1. Ta4Mo3Ir [#47]: hybrid DFT (HSE06) lowest optical phonon at the zone centre (negative if imaginary) 87.86 cm⁻¹
2. TiMoCN [P4/mmm]: optB88-vdW lowest optical phonon at the zone centre (negative if imaginary) 184.8 cm⁻¹
3. Sc3GaO [#15]: DFT (PBEsol) lowest optical phonon at the zone centre (negative if imaginary) 77.81 cm⁻¹
4. YFeGa5 [#123]: PET-OMat-S (machine-learned potential) lowest optical phonon at the zone centre (negative if imaginary) 78.51 cm⁻¹
5. ScPdLiAl [#119]: MACE-MPA-0 (machine-learned potential) lowest optical phonon at the zone centre (negative if imaginary) 148.2 cm⁻¹
6. Co5Pt2PdNi2 [#123]: EAM (force field) lowest optical phonon at the zone centre (negative if imaginary) 51.55 cm⁻¹
7. Cu9In4 [#215], at a pressure of 7.5 GPa: PET-OMAD-S (machine-learned potential) lowest optical phonon at the zone centre (negative if imaginary) 28.11 cm⁻¹
8. LuPt2Al2 [#129]: SevenNet-0 (machine-learned potential) lowest optical phonon at the zone centre (negative if imaginary) 28.40 cm⁻¹
9. IrCu15 [#187]: DFT (PBEsol) lowest optical phonon at the zone centre (negative if imaginary) 73.30 cm⁻¹
10. Sr2SnF8 [C2/m]: PET-MAD-S 1.6+D3(BJ) (machine-learned potential) lowest optical phonon at the zone centre (negative if imaginary) 90.19 cm⁻¹
11. MoFeGaC [#164]: DFT (PBEsol) lowest optical phonon at the zone centre (negative if imaginary) 77.89 cm⁻¹
12. Mg2SnTe3 [#164]: MACE-MPA-0 (machine-learned potential) lowest optical phonon at the zone centre (negative if imaginary) 48.97 cm⁻¹
13. ZrTeBrI [#160]: rev-vdW-DF2 lowest optical phonon at the zone centre (negative if imaginary) 57.24 cm⁻¹
14. CoAg3Au2Sn8 [Pm]: PET-OMat-S (machine-learned potential) lowest optical phonon at the zone centre (negative if imaginary) 23.04 cm⁻¹
15. V4Nb5 [#139]: PET-OMat-S (machine-learned potential) lowest optical phonon at the zone centre (negative if imaginary) 89.80 cm⁻¹
16. FeCuP2O6 [#146]: PET-OMat-S (machine-learned potential) lowest optical phonon at the zone centre (negative if imaginary) -61.02 cm⁻¹
17. NiAu5Ga2Bi2 [#156]: PET-OMat-S (machine-learned potential) (remark: doubtful: it relaxed to a cell whose proportions differ from the given one's by over 8%) lowest optical phonon at the zone centre (negative if imaginary) 14.50 cm⁻¹
18. PdSnS [Pca21]: DFT (PBEsol) lowest optical phonon at the zone centre (negative if imaginary) 82.36 cm⁻¹
19. Hf2NbMo3 [#166]: PBEsol+D3(BJ) lowest optical phonon at the zone centre (negative if imaginary) 143.2 cm⁻¹
20. Tl2Ga2S3Te [Pm]: DFT (PBEsol) lowest optical phonon at the zone centre (negative if imaginary) 24.38 cm⁻¹
21. ZnSi2O5 [#15]: rigid-ion Morse (force field) lowest optical phonon at the zone centre (negative if imaginary) -26.31 cm⁻¹
22. TaAu6Sb [#123]: DFT (PBEsol) lowest optical phonon at the zone centre (negative if imaginary) 38.18 cm⁻¹
23. TaVGe [#189]: PET-OMat-S (machine-learned potential) lowest optical phonon at the zone centre (negative if imaginary) 84.66 cm⁻¹
24. C7H6N4Te3 [#2]: PET-MAD-S 1.6+D3(BJ) (machine-learned potential) lowest optical phonon at the zone centre (negative if imaginary) 26.96 cm⁻¹
25. BaAg2InSe4 [#121]: hybrid DFT (HSE06) lowest optical phonon at the zone centre (negative if imaginary) 37.36 cm⁻¹
26. W2RuCo5 [#38]: PET-OMat-S (machine-learned potential) lowest optical phonon at the zone centre (negative if imaginary) 102.4 cm⁻¹
27. Sr2AsF [R-3m]: SevenNet-l3i5 (machine-learned potential) lowest optical phonon at the zone centre (negative if imaginary) -121.7 cm⁻¹
28. Sc2Ni11AuIn2 [#139]: PET-OMat-S (machine-learned potential) lowest optical phonon at the zone centre (negative if imaginary) 79.04 cm⁻¹
29. TiNi4Au [F-43m]: EAM (force field) lowest optical phonon at the zone centre (negative if imaginary) 72.71 cm⁻¹
30. Fe2Ga2O5 [#164]: rVV10 lowest optical phonon at the zone centre (negative if imaginary) 65.95 cm⁻¹
31. Mg2Cu [#225]: CHGNet 0.3.0 (machine-learned potential) lowest optical phonon at the zone centre (negative if imaginary) 136.4 cm⁻¹
32. CrNiAl2 [#123]: DFT (r2SCAN) lowest optical phonon at the zone centre (negative if imaginary) 193.3 cm⁻¹